First-principles data

formula & system & theory & average distance from zirconium to the coordinated carboxyl oxygen [Å] & average Zr–OH bond length [Å] & average zirconium–water bond length [Å] & number of H-bonds donated by the solute to the outer waters & number of solute–outer water hydrogen bonds with the solute as acceptor \\
\hline
aqueous [Zr(C₈H₄O₄)(OH)₂(H₂O)₃] complex & capped octahedral, singlet, ligand bound by 2 carboxyl O; ligand, in any protonation state: phthalate & B3LYP-D4/C-PCM with 12 explicit outer waters & 2.199 & 2.034 & 2.278 & 6 & 7 \\